DFT results

NbPt6Ni2 [C2/m], (100) surface, 11.0 Å film by HSE12s (remark: doubtful: it includes the strain energy of another functional's geometry) → E_surf 1.76 J/m²